DFT results

Calculations on PbSb2Te4 [R-3m, #166] (temperature: 900, bands: hse06) with Boltzmann transport at a constant relaxation time (r2SCAN's bands fitted to HSE06's, with spin-orbit coupling) yield an undoped Seebeck coefficient at 900 K of 17 uV/K.